At the DFT (PBEsol) level, the (10$\bar{1}$0) intermetallic Au$_{2}$Cu$_{3}$In surface (P$\bar{6}$2m) (film 17.0 angstroms in thickness) (remark: doubtful: the cells may differ in a second way, such as a distortion that only some of them made, so their differences needn't come from the stated change) shows a surface energy per unit area of 1.06 J m⁻². According to hybrid DFT (HSE06), a (10$\bar{1}$1) slab of intermetallic IrPd$_{2}$Sn$_{4}$ (thickness ≈ 11 Å, indices referred to the ordered cell) has a calculated band-gap energy of 0.00 eV. According to HISS, Mo substituting for Ti in L12 TiPt3 (Pm-3m) (1 in 8) has a DOS within ~0.4 eV of E$_{F}$ of 0.258 states/eV per atom, a spin polarisation near the Fermi level of 32.03 %, a total spin magnetic moment of the cell of 3.161 μB and a highest spin magnetic moment among all atomic sites of 2.136 μB. According to DFT (LDA), neutral antisite Zr on the Bi sublattice ($\mathrm{Zr_{Bi}}$) (site 2 of 2) in calcium bismuth zirconium oxide (CaBi$_{2}$ZrO$_{6}$) (R3) (30-atom supercell) has a calculated E$_{LUMO}$ − E$_{HOMO}$ of 0.433 eV. According to hybrid DFT (HSE06), a Br substitutional on O ($\mathrm{Br_{O}}$) in tetragonal spinel NiRh$_{2}$O$_{4}$ (1 out of 16) has a DOS within ~0.4 eV of E$_{F}$ of 0.000 states/eV per atom, a total spin magnetic moment of the cell of 7 μB and a highest spin magnetic moment among all atomic sites of 1.715 μB. At the r2SCAN+D3(BJ) level, the (11$\bar{2}$0) BaGaGeH surface (P3m1) (film 6.5 angstroms in thickness) (remark: doubtful: the gap is so narrow that the bands may be crossed or inverted) shows a calculated E$_{g}$^dir of 0.580 eV. At the hybrid DFT (HSE06) level, intermetallic CoIrPt$_{4}$Al$_{8}$ (C2/m) shows an atomic volume of 14.8 A^3/atom. According to hybrid DFT (HSE06), a Cl substitutional on Se ($\mathrm{Cl_{Se}}$) in chalcopyrite CuBSe$_{2}$ (1 out of 16) (remark: doubtful: it includes the strain energy of another functional's geometry) has a substitution energy E$_{sub}$ of 1.31 eV.